monoclinic HfO$_2$ (P2$_1$/c), Si$_\text{Hf}$–Si$_\text{Hf}$ pair, charge -2, C1 symmetry, atom: the defect's Si with the shorter distance to its nearest O, with 4 O as neighbours by r²SCAN → Einstein frequency along the stiffest axis (all other atoms fixed) 647 1/cm, ν̃_E (intermediate-stiffness axis, all other atoms fixed) 598 1/cm, ν̃_E (softest axis, all other atoms fixed) 492 1/cm
4H-SiC (P63mc), Mg on Si's site, 4H polytype, charge -2, C3v symmetry, atom: the defect's Mg, with 4 C as neighbours by r²SCAN → Einstein frequency along the stiffest axis (all other atoms fixed) 411 1/cm, ν̃_E (intermediate-stiffness axis, all other atoms fixed) 410 1/cm, ν̃_E (softest axis, all other atoms fixed) 389 1/cm
alpha-quartz O$_2$Si (P3$_2$21), C$_\text{Si}$–Mg$_\text{Si}$ pair, charge -2, C1 symmetry, atom: the defect's C, with 4 O as neighbours by r²SCAN → Einstein frequency along the stiffest axis (all other atoms fixed) 1141 1/cm, ν̃_E (intermediate-stiffness axis, all other atoms fixed) 841 1/cm, ν̃_E (softest axis, all other atoms fixed) 778 1/cm
diamond cubic Si (Fd-3m), Ge on Si's site next to interstitial Si, charge +2, C2v symmetry, atom: the defect's Si, with 9 Si and 1 Ge as neighbours by HSE06 at r2SCAN's lattice → ω$_E$ (stiffest axis, all other atoms clamped, 64-site cell, 1 k-point) 240 1/cm
β-Si3N4 (P63/m), Si on N's site, charge -1, C1 but nearly Cs symmetry, atom: the defect's Si, with 3 Si as neighbours by PBEsol at r2SCAN's lattice → Einstein frequency along the stiffest axis (all other atoms fixed) 515 1/cm